| Crystal | Symmetry | System | Method | Result |
|---|---|---|---|---|
| TiNbGe2Si2 | C2 | (100) surface, 8.5 Å film | r2SCAN+rVV10 | DOS near E_F (about ±0.2 eV) 0.497 states/eV per atom |
| Ca2PdAu3Ga4 | C222 | Cd substituting for Au (4-fold site), 1 in 9 | r²SCAN | a-axis length 6.031 Å; lattice constant b 6.134 Å; c-axis lattice parameter 10.80 Å; atomic volume change ΔΩ/Ω_0 0.792 % |